DFT results

Q: What does r2SCAN give for monoclinic La2ScAlO6 in No. 14?
A: The u_rms(La) along a at 298 K is 0.068 Å, the r.m.s. amplitude of vibration of lanthanum parallel to the b axis at 298 K is 0.073 Å, the √⟨u_c²⟩ of La at 298 K is 0.068 Å, the u_rms(Sc) along a at 298 K is 0.058 Å, the r.m.s. amplitude of vibration of scandium parallel to the b axis at 298 K is 0.059 Å and the √⟨u_c²⟩ of Sc at 298 K is 0.059 Å.

Q: What does r2SCAN give for tetragonal Na5Dy4Si4O16F in No. 82 (evaluated at temperature T = 300 K)?
A: The lattice thermal conductivity along the a axis within a single 100 nm grain is 1.3 W m-1 K-1, the lattice thermal conductivity κL of an individual 100 nm crystallite along the b axis is 1.3 W m-1 K-1 and the intragranular κ_lat along the c axis (grain size 100 nm) is 1.7 W m-1 K-1.